Calculated properties

Se-doped SnO2 (P42/mnm, 3.12% of O sites substituted, 1.7×10²¹ cm⁻³), periodic array of neutral dopants, at the undoped r2SCAN lattice, site symmetry m, no spin-orbit coupling by LAK on r2SCAN geometries (remark: not checked against measurements; another form is close in energy, and other methods may prefer it) => computed mean energy of the Se p level in the gap (above the valence band edge) 0.75 eV, computed bottom of the Se p level in the gap (above the valence band edge) 0.72 eV, computed top of the Se p level in the gap (above the valence band edge) 0.79 eV, filling of the Se p level in the gap 100 %, share on Se of the Se p level in the gap 45 %